## NiFeGaO4 (space group Imma)
r²SCAN results
shear modulus: 79 GPa
Young's modulus: 211 GPa

## CuAgBe4 (111) (space group F-43m)
r²SCAN results
surface energy: 2.15 J/m2